RPBE predicts that B solute at the Σ5 (210)[001] STGB in bcc W (1.11 solute atoms per nm²) (remark: the same calculation in r2SCAN missed its lab check) has a segregation energy at the most favorable segregation site, referenced to the lowest-energy bulk W site (negative means segregation is favorable) of -3.95 eV.